Calculated properties

ordered In0.625Ga0.375S in Cm
functional: HSE06+D3(BJ)
remark: doubtful: it includes the strain energy of another functional's geometry
mixing enthalpy with respect to P63/mmc GaS and P63/mmc InS: 18.24 meV atom⁻¹